gaseous Cu(acac)(PH3) (name: (acetylacetonato)(phosphine)copper) was studied in binary-encounter-Bethe (BEB) theory on Hartree-Fock orbitals with an ωB97M-V threshold (remark: not checked against measurements; its ionization threshold is unsure; Hartree-Fock's electronic state may differ from DFT's), where its total ionization cross section at an incident electron energy of 8 eV equals 0.0595 Å², its total ionization cross section at an incident electron energy of 10 eV equals 0.512 Å², its total ionization cross section at an incident electron energy of 12 eV equals 1.08 Å², its total ionization cross section at an incident electron energy of 15 eV equals 2.36 Å², its total ionization cross section at an incident electron energy of 20 eV equals 6.18 Å² and its total ionization cross section at an incident electron energy of 30 eV equals 12.4 Å².
Within binary-encounter-Bethe (BEB) theory on Hartree-Fock orbitals with an ωB97M-V threshold, gaseous GeCp2 (name: bis(cyclopentadienyl)germanium) (remark: not checked against measurements) is found to have a total ionization cross section at an incident electron energy of 8 eV of 0.00209 Å², a total ionization cross section at an incident electron energy of 10 eV of 1.17 Å², a total ionization cross section at an incident electron energy of 12 eV of 3.14 Å², a total ionization cross section at an incident electron energy of 15 eV of 5.82 Å², a total ionization cross section at an incident electron energy of 20 eV of 11.0 Å² and a total ionization cross section at an incident electron energy of 30 eV of 18.7 Å².
Within binary-encounter-Bethe (BEB) theory on Hartree-Fock orbitals with an ωB97M-V threshold, gaseous SiH2(NEt2) (name: (diethylamido)dihydridosilicon) (remark: not checked against measurements) is found to have a total ionization cross section at an incident electron energy of 8 eV of 0.227 Å², a total ionization cross section at an incident electron energy of 10 eV of 0.628 Å², a total ionization cross section at an incident electron energy of 12 eV of 1.12 Å², a total ionization cross section at an incident electron energy of 15 eV of 2.50 Å², a total ionization cross section at an incident electron energy of 20 eV of 6.11 Å² and a total ionization cross section at an incident electron energy of 30 eV of 11.6 Å².
gaseous Mo(NtBu)H (name: (tert-butylimido)hydridomolybdenum) was studied in binary-encounter-Bethe (BEB) theory on Hartree-Fock orbitals with an ωB97M-V threshold (remark: not checked against measurements; Hartree-Fock's electronic state may differ from DFT's), where its total ionization cross section at an incident electron energy of 8 eV equals 0.0742 Å², its total ionization cross section at an incident electron energy of 10 eV equals 0.448 Å², its total ionization cross section at an incident electron energy of 12 eV equals 1.18 Å², its total ionization cross section at an incident electron energy of 15 eV equals 2.98 Å², its total ionization cross section at an incident electron energy of 20 eV equals 6.89 Å² and its total ionization cross section at an incident electron energy of 30 eV equals 12.4 Å².